Computed values

amorphous In-Zn oxide (In:Zn = 1:2), hydroxyl's H at interstitial H (charge -1; with two electrons trapped on metals) by LAK on r2SCAN geometries (remark: such values missed their lab check, which had only other elements; a learned potential made the glass; most sites may ionize in a larger cell; some sites include a lasting rearrangement of the glass; most sites are probably less stable than at charge +1) => size of the quadrupole coupling C_Q of ²H (mean over 8 sites) 0.240 MHz, size of the quadrupole coupling C_Q of ²H (lowest of 8 sites) 0.169 MHz, size of the quadrupole coupling C_Q of ²H (highest of 8 sites) 0.291 MHz, scatter (1σ) of the size of the quadrupole coupling C_Q of ²H (over 8 sites) 0.046 MHz
amorphous InGaZnO4 of low density (5.24 g/cm³), H on metal at an O vacancy holding one H (charge -1; with two electrons trapped on metals) by r2SCAN (remark: such values missed their lab check, which had only other elements; a learned potential made the glass; some sites may ionize in a larger cell; some sites include a lasting rearrangement of the glass; most sites are probably less stable than at charge +1) => size of the quadrupole coupling C_Q of ²H (mean over the 6 sites where it's bonded to 1 In and 1 Zn) 0.062 MHz
a-In–Ga–Zn–O with cation ratio In:Ga:Zn = 3:2:1, H on metal at interstitial H (charge -1) by r2SCAN (remark: such values missed their lab check, which had only other elements; a learned potential made the glass; some sites aren't minima in HSE06; some sites include a lasting rearrangement of the glass; most sites probably have a lower form) => size of the quadrupole coupling C_Q of ²H (mean over 7 sites) 0.058 MHz, size of the quadrupole coupling C_Q of ²H (lowest of 7 sites) 0.037 MHz, size of the quadrupole coupling C_Q of ²H (highest of 7 sites) 0.081 MHz, scatter (1σ) of the size of the quadrupole coupling C_Q of ²H (over 7 sites) 0.015 MHz
amorphous oxide of Ga and Zn in the atomic ratio 1:1, H on metal at an O vacancy holding two H (charge 0) by HSE06 on r2SCAN geometries (remark: such values missed their lab check, which had only other elements; a learned potential made the glass) => size of the quadrupole coupling C_Q of ²H (mean over 4 sites) 0.061 MHz, size of the quadrupole coupling C_Q of ²H (lowest of 4 sites) 0.044 MHz, size of the quadrupole coupling C_Q of ²H (highest of 4 sites) 0.085 MHz, scatter (1σ) of the size of the quadrupole coupling C_Q of ²H (over 4 sites) 0.019 MHz
amorphous oxide of Ga and Zn in the atomic ratio 2:1, H on metal at an O vacancy holding two H (charge 0) by HSE06 on r2SCAN geometries (remark: such values missed their lab check, which had only other elements; a learned potential made the glass) => size of the quadrupole coupling C_Q of ²H (mean over 4 sites) 0.085 MHz, size of the quadrupole coupling C_Q of ²H (lowest of 4 sites) 0.071 MHz, size of the quadrupole coupling C_Q of ²H (highest of 4 sites) 0.099 MHz, scatter (1σ) of the size of the quadrupole coupling C_Q of ²H (over 4 sites) 0.013 MHz
a-In–Ga–Zn–O with cation ratio In:Ga:Zn = 1:3:2, H on metal at an O vacancy holding one H (charge +1) by LAK on r2SCAN geometries (remark: such values missed their lab check, which had only other elements; a learned potential made the glass) => size of the quadrupole coupling C_Q of ²H (mean over 17 sites) 0.064 MHz, size of the quadrupole coupling C_Q of ²H (lowest of 17 sites) 0.033 MHz, size of the quadrupole coupling C_Q of ²H (highest of 17 sites) 0.093 MHz, scatter (1σ) of the size of the quadrupole coupling C_Q of ²H (over 17 sites) 0.015 MHz, size of the quadrupole coupling C_Q of ²H (mean over the 4 sites where it's bonded to 2 Ga) 0.068 MHz, size of the quadrupole coupling C_Q of ²H (mean over the 4 sites where it's bonded to 1 Ga and 1 Zn) 0.079 MHz
a-In–Ga–Zn–O with cation ratio In:Ga:Zn = 4:1:1, hydroxyl's H at interstitial H (charge +1) by LAK on r2SCAN geometries (remark: such values missed their lab check, which had only other elements; a learned potential made the glass; some sites aren't minima in HSE06; some sites include a lasting rearrangement of the glass) => size of the quadrupole coupling C_Q of ²H (mean over the 5 sites where its O is bonded to 3 In) 0.237 MHz
a-In–Ga–Zn–O with cation ratio In:Ga:Zn = 10:1:1, H on metal at an O vacancy holding two H (charge +2) by HSE06 on r2SCAN geometries (remark: such values missed their lab check, which had only other elements; a learned potential made the glass) => size of the quadrupole coupling C_Q of ²H (mean over 4 sites) 0.044 MHz, size of the quadrupole coupling C_Q of ²H (lowest of 4 sites) 0.023 MHz, size of the quadrupole coupling C_Q of ²H (highest of 4 sites) 0.068 MHz, scatter (1σ) of the size of the quadrupole coupling C_Q of ²H (over 4 sites) 0.020 MHz